Q: What does HSE06 give for SrLa2P2Cl2 [Cc]?
A: The computed largest spacing between adjacent energy levels near the Fermi level is 1.775 eV and the computed energy gap between occupied and unoccupied states is 1.775 eV.

Q: What does PBEsol give for a Ga dopant on a Cd site (site 2 of 4) in ordered CdSe0.25Te0.75 [Pm] (1 in 16) (remark: doubtful)?
A: The computed largest spacing between adjacent energy levels near the Fermi level is 0.278 eV.

Task: estimate the HSE06@PBE result for a neutral Hf antisite on the Zr site (site 2 of 2) in ordered Hf0.25Zr0.75O2 [Pmm2] (24-atom cell).
Answer: computed largest spacing between adjacent energy levels near the Fermi level 6.216 eV and computed energy gap between occupied and unoccupied states 6.216 eV

Q: What does PBEsol give for a Ca dopant on a Sc site (3-fold site) in Sc2OSSe [P6_3mc] (8.33% Ca)?
A: The computed largest spacing between adjacent energy levels near the Fermi level is 0.382 eV and the computed energy gap between occupied and unoccupied states is 0.000 eV.

Q: What does HSEsol give for Cs2SiSe3 [C2/m]?
A: The computed largest spacing between adjacent energy levels near the Fermi level is 3.058 eV and the computed energy gap between occupied and unoccupied states is 3.058 eV.

Task: estimate the r2SCAN result for In substituting for Mg in spinel MgGa2O4 [Fd-3m] (1 in 4).
Answer: computed largest spacing between adjacent energy levels near the Fermi level 3.356 eV and computed energy gap between occupied and unoccupied states 0.000 eV

Task: estimate the r2SCAN result for a S dopant on a Br site in H2Cd2O2BrCl [P3m1] (11.1% S).
Answer: computed largest spacing between adjacent energy levels near the Fermi level 1.777 eV and computed energy gap between occupied and unoccupied states 0.000 eV

Task: estimate the LDA result for a neutral Sc antisite on the Y site in YScInN3 [I4mm] (30-atom cell).
Answer: computed largest spacing between adjacent energy levels near the Fermi level 0.523 eV and computed energy gap between occupied and unoccupied states 0.523 eV

Q: What does PBE+D3(BJ) give for a neutral Zn vacancy (site 5 of 5) in MgZn5S3Te3 [Pm] (24-atom cell)?
A: The computed largest spacing between adjacent energy levels near the Fermi level is 1.229 eV and the computed energy gap between occupied and unoccupied states is 0.000 eV.

Task: estimate the PBE0@PBE result for Zr3GeO8 [I-42m].
Answer: computed largest spacing between adjacent energy levels near the Fermi level 6.782 eV and computed energy gap between occupied and unoccupied states 6.782 eV

Task: estimate the LDA result for a neutral S vacancy (site 4 of 4) in Ga2SeS [P3m1] (48-atom cell).
Answer: computed largest spacing between adjacent energy levels near the Fermi level 0.429 eV and computed energy gap between occupied and unoccupied states 0.429 eV

Task: estimate the PBE result for a C dopant on a N site (site 3 of 4) in Si2GeN4 [P2_1/m] (1 in 16).
Answer: computed largest spacing between adjacent energy levels near the Fermi level 2.421 eV